Computed values

The etch step (*Ge)2GeF2 + HCl(g) → (*Ge)GeClF2 + *GeH (HCl breaking the Ge-Ge back bond; once the site has reacted with 1 F2) on fluorine-passivated Ge(100)-2×1 surface with one fluorine atom on each dimer atom (1.28 nm² slab model) was studied in RPBE//r²SCAN+rVV10 (remark: r2SCAN+rVV10 missed its lab check on barriers), where its intrinsic activation barrier (referenced to the adsorbed reactants) equals 1.52 eV, its transition-state energy relative to the separated reactants equals 1.81 eV, its reverse barrier equals 1.32 eV and its overall energy barrier (largest rise from any state to a later one) equals 1.81 eV.
Within ωB97M-V//r²SCAN+rVV10, the etch step (*O)3SiF + HF(g) + HF(g) → (*O)2SiF2 + *OH + HF(g) (HF breaking the Si-O back bond, with a second HF as the proton's relay) on a-SiO2 with 4.1 OH/nm² (1.45 nm² cell, Si site starting with one 1.59 Å bond to F and 1.60, 1.62 and 1.63 Å bonds to O) (remark: r2SCAN+rVV10 missed its lab check on barriers; a higher saddle may lie on the way; one patch of a glass that a learned potential made; one site of one small amorphous model; the reference surface relaxed to a lower form; the surface is metastable, as it has a lower form) is found to have a ΔE‡ relative to the adsorbed state of 1.16 eV, a transition-state energy relative to the separated reactants of 0.09 eV and an energy barrier of the back reaction from the adsorbed products of 1.57 eV.
Within HSE06-D3(BJ)//r²SCAN+rVV10, the reaction I* + H* → HI(g) (recombinative desorption) at the two atoms of one dimer (Si-I and Ge-H) on Si(001)-(2×1):H surface, apart from the reacting sites (lateral cell area of 2.36 nm²) (remark: r2SCAN+rVV10 missed its lab check on barriers; a lower path may exist; no saddle was found) is found to have an activation barrier of 2.89 eV.
Within r²SCAN+rVV10, the etch step (*N)2(*NH)Si(OCH3) + HF(g) + H2O(g) → (*N)2SiF(OCH3)···*NH2 + H2O(g) (HF adding across the Si-N back bond (to *NH), with H2O as the proton's relay) on β-Si3N4(0001) slab capped with 6.0 NH2/nm² and 6.0 NH/nm² (1.50 nm² slab model) (remark: this method missed its lab check on barriers) is found to have an intrinsic activation barrier (referenced to the adsorbed reactants) of 1.25 eV and an overall energy barrier (largest increase from any state to a subsequent one, including desorption) of 1.67 eV.
The reaction AsH3(g) + Cl* → AsH2* + HCl(g) (exchange with a surface group; the molecule's H atom bonds to the surface group's Cl atom, and the rest of the molecule stays on the surface) at a surface Ga atom on otherwise clean GaAs(110) surface (adjacent As-H group, surface supercell of 1.35 nm²) was studied in r²SCAN+rVV10 (remark: not checked against measurements; the barrier may be largely the molecule's release from another site), where its transition-state energy relative to the adsorbed state equals 1.38 eV, its transition-state energy relative to the separated reactants equals 0.50 eV, its reverse barrier height with respect to the products in their adsorbed state equals 0.01 eV and its overall energy barrier including desorption (largest rise from any state to a later one) equals 1.75 eV.
The ligand transfer F* + B(CH3)3 → CH3* + BF(CH3)2, which hands CH3 to a top Ga atom (originally bonded to 5 F) on GaF3(01-12) at its fivefold site (A = 2.01 nm² per surface cell) was studied in rev-vdW-DF2//r²SCAN+rVV10 (remark: r2SCAN+rVV10 missed its lab check on barriers; a lower path may exist), where its ΔE‡ relative to the adsorbed state equals 0.22 eV, its transition-state energy relative to the separated reactants equals -0.37 eV and its energy barrier of the back reaction from the adsorbed products equals 0.70 eV.
Within RPBE//r²SCAN+rVV10, the reaction CH3* + H* → CH4(g) (recombinative desorption) at two bonded surface atoms (Ga-CH3 and N-H) on clean GaN(10-10) apart from one Sc atom occupying the nearest like top-layer site not bonded to the site (lateral cell area of 1.32 nm²) (remark: r2SCAN+rVV10 missed its lab check on barriers) is found to have an activation barrier of 2.38 eV and a reverse barrier height with respect to the products in their adsorbed state of 1.38 eV.
Within HSE06-D3(BJ)//r²SCAN+rVV10, the reaction PH3(g) → PH2* + H* (dissociative adsorption) at the two atoms of one dimer (bare As and bare As) on clean AlAs(001) c(4×4)β (centrally placed dimer of its block, 1.28 nm² slab cell) (remark: r2SCAN+rVV10 missed its lab check on barriers) is found to have a transition-state energy above the adsorbed reactants of 1.96 eV, a transition-state energy relative to the separated reactants of 1.60 eV and an overall energy barrier (largest rise from any state to a subsequent one) of 1.96 eV.
Within rev-vdW-DF2//r²SCAN+rVV10, the reaction O-H* + Ti(NEt2)4 → O-Ti(NEt2)3* + HNEt2 (first ligand exchange) on hydroxylated anatase TiO2(001), with 4.7 terminal OH per nm² (1.28 nm² cell) (remark: r2SCAN+rVV10 missed its lab check on barriers; a barrierless path may exist; a higher saddle may lie on the way; a lower path may exist; crowded by its periodic images; no saddle was found) is found to have an E_act, measured from the start of the reaction coordinate of 0.47 eV and an overall energy barrier including desorption (largest rise from any state to a later one) of 0.47 eV.
The reaction O-H* + AlMe2Cl → O-AlMe2* + HCl (first ligand exchange) on α-Al2O3(0001) bearing 15.3 bridging OH per nm² (hydroxylated) (lateral cell size 1.37 nm²) was studied in r²SCAN+rVV10 (remark: this method missed its lab check on barriers; a lower path may exist; the saddle may be that of another motion), where its transition-state energy above the adsorbed reactants equals 1.34 eV, its transition-state energy relative to the separated reactants equals -0.71 eV, its back-reaction barrier from the surface-bound products equals 0.25 eV and its overall energy barrier including desorption (largest rise from any state to a subsequent one) equals 1.69 eV.
The reaction Sn-O + H2 → Sn-H + H-O of one molecule with one Sn-O bond in amorphous SnO2 (at the bond with the lowest transition state found) was studied in r²SCAN on r²SCAN+rVV10 geometries (remark: barely checked against measurements; a learned potential made the glass; probably about 0.2 eV too low, to judge by coupled cluster on molecules; the search is unsure in glasses with a metal; reducing the cations instead may be far more favourable; the attacked bond doesn't fully break; the H passes by way of another atom), where its activation energy relative to the molecule's lowest-energy state next to the bond equals 0.14 eV.
The reaction SiH3* → SiH2* + H* (decomposition of an adsorbed fragment; the group's H moves to a surface Si atom that is three or more bonds from its site, and its Si atom bonds to a surface Si atom that is two bonds from its site) at the two atoms of one dimer (Si-SiH3 and Si-H) on otherwise clean Si(001)-2×1, strained by −3.0% in its plane (2.22 nm² cell) was studied in HSE06-D3(BJ)//r²SCAN+rVV10 (remark: r2SCAN+rVV10 missed its lab check on barriers; a state with two lone dangling bonds may have a lower, spin-polarized form), where its activation barrier equals 0.96 eV and its reverse barrier equals 1.49 eV.
Within rev-vdW-DF2//r²SCAN+rVV10, the ligand transfer F* + SiBr4 → Br* + SiFBr3, which hands Br to a top Hf atom (originally bonded to 5 F and 3 O) on fluorinated monoclinic HfO2(-111), with 18.3 F per nm² (1.31 nm² cell) (remark: r2SCAN+rVV10 missed its lab check on barriers; a higher saddle may lie on the way; a lower path may exist; the starting site has a lower form; the surface is metastable, as it has a lower form) is found to have a ΔE‡ relative to the adsorbed state of 1.25 eV, a transition-state energy relative to the separated reactants of 0.87 eV and an energy barrier of the back reaction from the adsorbed products of 0.43 eV.
The ligand transfer F* + SiCl3(CH3) → Cl* + SiFCl2(CH3), which hands Cl to a top Al atom (originally bonded to 4 F and 2 O) on amorphous AlOF (1.39 nm² cell) was studied in rev-vdW-DF2//r²SCAN+rVV10 (remark: r2SCAN+rVV10 missed its lab check on barriers; one site of one small amorphous model; the barrier may be largely the molecule's release from another site; the starting site has a lower form), where its ΔE‡ relative to the adsorbed state equals 1.10 eV, its transition-state energy relative to the separated reactants equals 0.54 eV, its energy barrier of the back reaction from the adsorbed products equals 1.36 eV and its overall barrier including desorption (largest rise from any state to a later one) equals 1.10 eV.
The ligand transfer F* + HBr → Br* + HF, which hands Br to a top La atom (originally bonded to 9 F) on LaF3(0001) (1.33 nm² cell) was studied in r²SCAN+rVV10 (remark: this method missed its lab check on barriers; a lower path may exist), where its ΔE‡ relative to the adsorbed state equals 0.06 eV, its transition-state energy relative to the separated reactants equals -0.45 eV and its energy barrier of the back reaction from the adsorbed products equals 0.34 eV.